Computed values

H in Al with 10000 ppm Sc at 105 °C by DFT (PBE) => binding energy to the trapping centre 0.223 eV